{"compound": "Ga12Mn", "space_group": "Im-3", "method": "MVS", "total magnetic moment per atom [μB/atom]": 0.24}
{"compound": "Bi2FeF8(110) surface", "space_group": "C2/m", "system": "11.5 Å thick layer", "method": "BEEF-vdW", "total magnetic moment per atom [μB/atom]": 0.36}
{"compound": "Rb2LiTiCl6", "space_group": "P-3m1", "system": "(10-10) surface, 12.1 Å film", "method": "r2SCAN", "total magnetic moment per atom [μB/atom]": 0.10}
{"compound": "FeBiO3", "space_group": "R-3c", "method": "r2SCAN", "total magnetic moment per atom [μB/atom]": 1.00, "observed": "FeBiO3 (perovskite): saturation moment per atom = 0.01 μB (in a saturating field, 5 K, weak ferromagnetism of canted antiferromagnet, epitaxial film, SQUID magnetometry)"}
{"compound": "Ir4YBiO12", "space_group": "C2/m", "method": "LDA", "total magnetic moment per atom [μB/atom]": 0.17}
{"compound": "CuPd3Fe(001) surface", "space_group": "Cmcm", "system": "3.9 Å thick layer", "method": "PBEsol", "total magnetic moment per atom [μB/atom]": 0.88}
{"compound": "Al5NiPt2Co2", "space_group": "Amm2", "method": "HSE12", "total magnetic moment per atom [μB/atom]": 0.28}
{"compound": "VTi3Te8", "space_group": "R-3m", "system": "isolated sheet, 1L nanosheet", "method": "HSE06+D3(BJ)", "remark": "doubtful: the cells may be in different spin or electronic states, so their differences needn't come from the stated change", "total magnetic moment per atom [μB/atom]": 0.16}
{"compound": "NiCoFe(001) surface", "space_group": "Pnma", "system": "14.9 Å thick layer", "method": "HSE06", "total magnetic moment per atom [μB/atom]": 1.89}
{"compound": "rhombohedral HoOF(10-11) surface", "system": "6.4 Å thick layer", "method": "PBEsol", "total magnetic moment per atom [μB/atom]": 1.33}
{"compound": "BiIn2IrO8(010) surface", "space_group": "Cmmm", "system": "10.4 Å thick layer", "method": "PBEsol", "remark": "not the ground state", "total magnetic moment per atom [μB/atom]": 0.14}
{"compound": "Ni7Pd5", "space_group": "C2/m", "method": "r2SCAN", "total magnetic moment per atom [μB/atom]": 0.62}
{"compound": "Cr2O3", "system": "(010) film, about 8 Å thick, with V for the outermost Cr", "method": "HSE06", "total magnetic moment per atom [μB/atom]": 1.00}
{"compound": "Cu4PtCo(10-10) surface", "space_group": "P-3m1", "system": "9.0 Å thick layer", "method": "LDA", "total magnetic moment per atom [μB/atom]": 0.26}
{"compound": "FePt2Ni2", "space_group": "R3m", "system": "(11-20) surface, 8.0 Å film", "method": "PBEsol", "total magnetic moment per atom [μB/atom]": 1.02}
{"compound": "GaCrSe3", "space_group": "P21/m", "method": "r²SCAN+rVV10", "total magnetic moment per atom [μB/atom]": 0.60}